First-principles data

* ordered SnSSe0.5Te0.5 (space group P3m1): PBE+D3(BJ) mass per unit volume 5.574 g/cc, average nearest-neighbor distance 2.705 Å, a 3.793 Å, c 12.15 Å, average distance from the Sn site to its 6 nearest neighbors 2.724 Å